DFT results

With r2SCAN+rVV10, we obtain for HfC(001) (rock salt structure) covered by Au(001) a work of separation W_sep of 1.95 J/m², a work of adhesion Wad (at most 2γ_metal) of 1.95 J/m², a contact angle (CA) of 66.4 ° and an equilibrium interface separation deq of 2.39 angstrom.
Calculations on a WSi2(001)/rhombohedral MoS2(0001) stack, fit 2 with r2SCAN+rVV10 yield a minimum distance across the interface d_min of 2.51 angstrom and an interface dipole barrier of -0.336 eV.
With r2SCAN, we obtain for Dy on BeTe(001) a specific interface energy γi of -1.38 J/m².
Calculations on a ZrN(100)/cubic C(100) stack with r2SCAN+rVV10 yield a minimum distance across the interface d_min of 2.17 angstrom and an interface dipole barrier of -4.05 eV.
Calculations on intermetallic Co6GaSn [P4/mmm] with r2SCAN yield a theoretical Eg of 0.00 eV.
With r2SCAN+rVV10, we obtain for a Hf3Si2(110)/LaCu2(0001) stack a work of separation W_sep of 3.82 J/m², a minimum distance across the interface d_min of 2.22 angstrom and a ΔΦ (film relative to the substrate) of 0.148 eV.
With r2SCAN+rVV10 with HSE06 band edges, we obtain for a ZrSi2(001) contact to cubic GeTe(100), fit 4 (remark: this method failed a lab check: a barrier's change between two metals on one substrate) a Schottky barrier Φn of 0.433 eV and a Schottky barrier Φp of -0.151 eV.
With r2SCAN+rVV10 with HSE06 band edges, we obtain for P4/mmm FePt(001) on P63mc GaN(11-20) (remark: this method failed a lab check: a barrier's change between two metals on one substrate) a Schottky barrier Φn of 0.793 eV and a Schottky barrier Φp of 2.41 eV.